Computed values

DFT (PBEsol) run on Ga₂BiScO₆ (R3) finished: incompressibility = 154 GPa